1. (0001) AlZn2Y3 surface (space group P-3m1): r²SCAN+rVV10 surface energy 1.4 J/m2
2. V5GaC2 (space group Immm), (011) surface: r²SCAN surface energy 2.6 J/m2
3. Nb2SiC (space group P63/mmc), (20-21) surface: r²SCAN surface energy 2.2 J/m2
4. (311) AlIn7As8 surface (space group F-43m): r²SCAN+rVV10 surface energy 0.9 J/m2